Calculated properties

1. α-cristobalite SiO2 (P41212): r2SCAN total-energy difference E − E_I-42d 0.970 meV/atom